According to HSE06@PBE, CdMgTe₂ (P3m1) has a calculated direct band gap of 1.946 eV.

At the PBE level, B substituting for C (next to 2 C and 2 Si) in SiC (Cm) (1 in 15) shows an a-axis length of 10.54 Å, a unit cell dimension b of 3.038 Å, a cell length c of 7.838 Å, a ⟨d⟩ from the doped site to its 4 NNs of 1.913 Å and a relative change in mean atomic volume of 1.102 %.

According to PBEsol, the (11-20) surface of SnSi2Ge3 (P3m1) (8.1 Å film, hydrogen-capped) has a valence band maximum below the vacuum level of 4.5 eV.

At the LDA level, Te substituting for Se in TaMoS2Se2 (P-6m2) (1 in 8) (remark: doubtful: it includes the strain energy of another functional's geometry) shows a substitution energy of 0.7 eV.